PBEsol run on zinc tungstate, (001) slab, around 7 angstroms thick, outermost oxygen swapped out for selenium finished: mean nearest-neighbor separation = 1.999 Å, thickness d from the bottommost to the topmost atom = 8.121 Å, substituent–host NN distance in the slab = 2.428 Å
PBEsol run on C15 TiCo2 (space group Fd-3m) finished: DOS within ~0.4 eV of E_F = 1.393 states/eV per atom